Simulation summary

Calculations on rock-salt NbC in Fm-3m with PBEsol yield a bulk modulus B0 of 322 GPa. In experiments on it, the bulk modulus is 311 GPa (NaCl type).

With PBEsol, we obtain for TiRu3Al2 in P-3m1 a formation energy per atom of -0.7 eV per atom.